Calculated properties

In3GaP3As (space group #156) / GFN1-xTB (tight binding) / volume 25.6 Å³/atom
magnesium silver zirconium selenide (MgAg2ZrSe4) (space group #82), +3.6% biaxial strain in the (001) plane, other dimensions held / GGA-PBEsol / hole mass (harmonic mean over directions) 1.048 m_e / energy relative to the unstrained cell 21.22 meV/atom / mean in-plane stress, positive in tension 3.283 GPa
strontium gold zinc antimonide (Sr2AuZn2Sb3) (space group #194), at 0.5 GPa / GGA-PBEsol / lattice constant a 4.579 Å / lattice constant c 23.55 Å / density 6.743 g/cm³ / mean distance to the nearest neighbour 2.851 Å
Co-Pb compound CoPb2 (space group #70) / vdW-DF2 / density of states within about 0.4 eV of the Fermi level 0.909 states/eV per atom / spin polarisation near the Fermi level -1.53 % / largest spin moment on one atom 0.056 μB
ZrSiO4 (zirconium(IV) silicate) (space group #166) / GGA-PBEsol / formation energy -2.52 eV/atom [experimental value: ZrSiO4 (zircon, I41/amd): formation enthalpy = -2033.4 kJ/mol]
vanadium manganese copper silicide (V10MnCuSi4) (space group #121), at 10 GPa / GGA-PBEsol / volume 11.8 Å³/atom
Ti3Fe3CN5 (space group #156), on the lattice of Ti3Al3CN5 / r²SCAN / mean distance to the nearest neighbour 2.035 Å / mean distance from the Fe site to its 6 nearest neighbours 2.071 Å
Mg-Zn compound MgZn2 (space group #15), +0.5% biaxial strain in the (001) plane / LDA / density of states within about 0.2 eV of the Fermi level 0.264 states/eV per atom